Simulation summary

Q: What does r²SCAN+rVV10 give for BaSnSr (space group Pnma)?
A: The formation energy is -0.81 eV/atom.

Q: What does DFT-r2SCAN give for Hf11NiO24 (space group P1)?
A: The formation energy is -3.52 eV/atom.